Computed values

sapphire (aluminium oxide), magnesium–zirconium defect pair (Mg_Al–Zr_Al), spin-1/2 center with charge +1 and roughly C1 symmetry
functional: r2SCAN on HSE06 geometries
integrated spin density summed over all Al sites: -0.02 electrons
integrated spin density summed over all Mg sites: 0.00 electrons
integrated spin density summed over all O sites: 1.02 electrons
integrated spin density summed over all Zr sites: 0.00 electrons

AlN (aluminium nitride), calcium–scandium defect pair (Ca_Al–Sc_Al), +1 charge state, spin-1, near-Cs symmetry
functional: r2SCAN on HSE06 geometries
integrated spin density summed over all Al sites: -0.01 electrons
integrated spin density summed over all Ca sites: 0.10 electrons
integrated spin density summed over all N sites: 1.91 electrons
integrated spin density summed over all Sc sites: 0.00 electrons